Calculated properties

compound; symmetry; theory; density of electronic states g(E) within roughly 0.4 eV on either side of the Fermi level [states/eV per atom]
IrBa; Pnma; r²SCAN; 0.523